crystal; case; functional; remark; ΔE_seg of the lowest-energy segregation site vs. the most stable bulk Ir site (negative = favourable) [eV]
W at the Σ3 (111)[1-10] symmetric tilt grain boundary (coherent twin) in fcc Ir; 1.3 solute atoms per nm²; PBEsol; the same calculation in r2SCAN missed its lab check; -0.08